Calculated properties

According to r2SCAN+U+rVV10, NiPtCl6 in P-31c has a density of states effective mass for electrons of 11 m0, a Nc at room temperature of 8.9e+20 cm⁻³, an energy offset of the next same-spin conduction band of 0.00 eV, a hole effective mass of 6.0 m0, a hole DOS effective mass of 13 m0 and an effective density of states in the valence band at room temperature of 1.2e+21 cm⁻³.

According to DFT-r2SCAN, alpha-LiUO₂(AsO₄) has a density of states effective mass for electrons of 22 m0, a Nc at room temperature of 2.6e+21 cm⁻³, a gap to the next-higher conduction band of 0.05 eV, a hole effective mass of 22 m0, a hole DOS effective mass of 11 m0 and an effective density of states in the valence band at room temperature of 9.6e+20 cm⁻³.

At the r2SCAN+U level, tetragonal Ba₂CrZrO₆ in I4/mmm shows a density of states effective mass for electrons of 1.6 m0, a Nc at room temperature of 5.2e+19 cm⁻³, an energy offset of the next same-spin conduction band of 1.45 eV, a hole effective mass of 3.3 m0, a hole DOS effective mass of 5.1 m0 and an effective density of states in the valence band at room temperature of 2.9e+20 cm⁻³.

According to DFT-r2SCAN, monoclinic AlB₁₂C₂ in Cm has a density of states effective mass for electrons of 1.6 m0, a Nc at room temperature of 5.2e+19 cm⁻³, an energy offset of the next same-spin conduction band of 1.82 eV, a hole effective mass of 0.55 m0, a hole DOS effective mass of 1.1 m0 and an effective density of states in the valence band at room temperature of 2.9e+19 cm⁻³.